Computed values

compound & space group & system & method & remark & result \\
\hline
AlIn₅ (010) surface & Cmmm & thickness t = 13.2 Å & BEEF-vdW & doubtful & density of electronic states g(E) within roughly 0.2 eV on either side of the Fermi level 0.425 states/eV per atom \\
Sc3Pt2 & - & (10-10) film, about 12 Å thick & vdW-DF3-opt2 & - & density of electronic states g(E) within roughly 0.2 eV on either side of the Fermi level 0.826 states/eV per atom \\
AlCo₂YC (100) surface & Cmcm & thickness t = 5.7 Å & r²SCAN & - & density of electronic states g(E) within roughly 0.2 eV on either side of the Fermi level 0.708 states/eV per atom \\
AlZnCoRh (110) surface & F4̄3m & thickness t = 8.2 Å & DFT-LDA & - & density of electronic states g(E) within roughly 0.2 eV on either side of the Fermi level 1.039 states/eV per atom; largest single-site spin moment (m_max) 0.917 μ_B \\